Calculated properties

monoclinic ordered Sn0.25Ge0.5Si0.25O2 (C2/m) | MACE-MPA-0 (machine-learned potential) | bulk modulus: 212 GPa
rhombohedral MoSeTe (R3m) | SevenNet-0+D3(BJ) (machine-learned potential) | bulk modulus: 53 GPa